Simulation summary

clean monoclinic HfO2(-111) surface, band of the C-H stretch of CH3 bonded to N (the higher in wavenumber of 2 such; one mode per cell) at the reacting site after the step SiMe2(NMe2)2 → SiMe2(NMe2)* + NMe2*, 1.3 nm² cell | r2SCAN+rVV10 (remark: such values missed their lab check in r2SCAN+rVV10; the product may have lower forms) | harmonic frequency ω 3144 cm^-1 | anharmonic vibrational frequency in the Morse approximation 3003 cm^-1 | harmonic frequency with H replaced by D 2320 cm^-1